DFT results

Q: What does r2SCAN meta-GGA give for Sr3CaRe2N6 [P-3m1]?
A: The electric field gradient V_zz at Ca is -3.48 ×10²¹ V/m², the EFG asymmetry (Ca) is 0.00, the magnitude of the Ca quadrupole coupling constant is 3.44 MHz, the highest-frequency Ca NQR line is 0.736 MHz, the electric field gradient V_zz at Re is 60.6 ×10²¹ V/m² and the EFG asymmetry (Re) is 0.00.

Q: What does r2SCAN meta-GGA give for elpasolite F₆K₂NaSc?
A: The electric field gradient V_zz at K is 0.00 ×10²¹ V/m², the electric field gradient V_zz at Na is 0.00 ×10²¹ V/m², the electric field gradient V_zz at Sc is 0.00 ×10²¹ V/m², the electric field gradient V_zz at F is 1.40 ×10²¹ V/m² and the EFG asymmetry (F) is 0.00.

Task: estimate the r²SCAN+U result for CuMn₂O₈P₂ [P1̄].
Answer: electric field gradient V_zz at Cu -7.58 ×10²¹ V/m², EFG asymmetry (Cu) 0.05, magnitude of the Cu quadrupole coupling constant 40.3 MHz, highest-frequency Cu NQR line 20.2 MHz, electric field gradient V_zz at Mn 3.46 ×10²¹ V/m² and EFG asymmetry (Mn) 0.46

Q: What does r2SCAN meta-GGA give for HgPPd₅ [P4/mmm]?
A: The electric field gradient V_zz at P is -0.01 ×10²¹ V/m².